First-principles data

We ran r2SCAN+rVV10 on the band of the bend of OH bonded to Hf and Si (mixed with the Si-O stretch of O bonded to Hf and Si; 2 modes per cell) at the reacting site after the step O-HfI3* + NH3 → O-HfI2(NH2)* + HI (earlier: HfI4 binds at O-H and loses I as HI) on α-cristobalite SiO<sub>2</sub>(101) with a single-silanol density of 4.9 nm⁻² (1.6 nm² per periodic cell) (remark: such values missed their lab check in r2SCAN+rVV10; the product may have lower forms) and found that its intensity-weighted ⟨ν̃_harm⟩ is 1039 cm⁻¹ and its ν̃_harm with H replaced by ²H is 962 cm⁻¹.